We ran HISS on a native silicon interstitial (Si_{i}) in 4H-SiC (space group P6_3mc, no. 186) (net spin 0 μB at charge +4 and 1 μB at charge +3, in a metastable form at charge +3) (remark: one charge is never the lowest (negative U); an unsure charge correction; such barriers missed their lab check, and real ones can be far lower) and found that its non-radiative electron-capture barrier by Marcus theory, starting from charge state +4 is 0.96 eV and its classical barrier to hole trapping by the defect in charge state +3, from configuration-coordinate curves is 1.28 eV. We ran PBE0-D3(BJ)//ωB97X-D3(BJ) on BiH3 → BiH2 + H (gas phase) (remark: not checked against measurements) and found that its 0 K bond dissociation energy is 2.42 eV. When a Zn atom (bonded to 4 O at 1.93 to 2.24 Å) in amorphous indium gallium zinc oxide with an atomic ratio of In:Ga:Zn = 1:3:6 (defect-free, quenched sample 1) is calculated with r²SCAN (remark: such values missed their lab check; a learned potential made the glass), the ⁶⁷Zn quadrupolar coupling constant C_Q is 36.3 MHz and the η (EFG) is 0.34. When a substitutional arsenic impurity at the oxygen site (As_{O}) in hafnon (HfSiO4) (with the pure elements as reservoirs) is calculated with HSE (remark: an unsure finite-size correction; not checked against measurements), the formation energy at the VBM for charge state +5 is -4.42 eV. When Pd2YGe (space group Pnma, no. 62) (r2SCAN structure, axes c < b < a) is calculated with LAK + Boltzmann transport with a constant mean free path (remark: not checked against measurements), the [ρ(B) − ρ(0)]/ρ(0) (orbital, B ⊥ J, mean of three axes, Bλ = 100 T nm) is 2.3 %, the [ρ(B) − ρ(0)]/ρ(0) (orbital, B ⊥ J, mean of three axes, Bλ = 1000 T nm) is 66 %, the longitudinal orbital magnetoresistance Δρ/ρ at Bℓ = 100 T nm, averaged over three axes is 0.88 % and the longitudinal orbital magnetoresistance Δρ/ρ at Bℓ = 1000 T nm, averaged over three axes is 16 %. When SiGe (F-43m) with Sn on 3.12% of the Si sites (7.3×10²⁰ cm⁻³) (ordered alloy, periodic array of neutral dopants, at the undoped r2SCAN lattice, no spin-orbit coupling) is calculated with r²SCAN (remark: not checked against measurements), the ΔE_VBM (doped minus undoped, host cores aligned) is 0.033 eV, the retained spectral weight at the valence band maximum (VBM) is 98 %, the VBM weight on Sn is 3.3 %, the doping-induced conduction band edge shift (aligned at the host cores) is 0.000 eV, the retained spectral weight at the conduction band minimum (CBM) is 98 % and the Sn share of the CB edge is 1.7 %. We ran HSE06 on r²SCAN geometries on a Ga atom (neighbours O at 1.82, 1.83 and 1.90 Å; nearest metal Ga at 3.15 Å; 1.87 Å from the defect) with the most spin in its sphere at an O vacancy (charge +1; the missing O was bonded to 3 Ga; nearest metals Ga at 1.9 Å, Ga at 2.1 Å, Ga at 2.3 Å, Ga at 3.3 Å and In at 3.4 Å) in In-Ga-O in the amorphous phase (In:Ga at. ratio 1:1) (remark: a learned potential made the glass; the structure isn't a minimum in HSE06; it may ionize in a larger cell; this form is never the stable one in HSE06) and found that its s contribution to the local spin moment in the PAW sphere is 0.087 electrons, its p component of the local spin magnetization in the PAW sphere is 0.090 electrons and its on-site d spin population (PAW sphere) is 0.011 electrons. When single Mg atom on free-standing graphene with a six-atom vacancy (one ring removed) whose 6 edge atoms are substituted by N is calculated with r²SCAN+rVV10 (remark: not checked against measurements; the atom falls into the opening, which then holds it; leaving the opening costs more), the through-sheet diffusion barrier from where the atom lands is 0.00 eV.